Simulation summary

When a B_C substituent at a C dangling-bond site with three Si back-bonds near the Al2O3/4H-SiC(0001) interface (1.1 Å into the 4H-SiC from interface 2, the C face, (000-1), of 4H-SiC against Al2O3) is calculated with HISS (remark: one site in one model; shallow levels aren't counted), the trap charge state in equilibrium with EF at Ev of 4H-SiC is 1 e and the equilibrium charge state at EF = EC in 4H-SiC is -2 e.
When C on Si's site near the interface of nitrided SiO2 on 4H-SiC(11-20) (0.9 Å into the 4H-SiC from interface 1, at a site bonded to 1 C + 2 N + 1 O) is calculated with HISS (remark: one site in one model; shallow levels aren't counted), the trap charge state in equilibrium with EF at Ev of 4H-SiC is 1 e and the equilibrium charge state at EF = EC in 4H-SiC is -1 e.